First-principles data

Within r2SCAN, nickel at the Σ13 (31-40)[0001] symmetric tilt boundary of hexagonal close-packed Ru (substituting for Ru 3.2 Å from the boundary plane, one solute atom per 0.83 nm²) (remark: this method missed its lab check) is found to have a segregation energy ΔE_seg from a bulk Ru substitutional site (negative if bound) of -0.19 eV.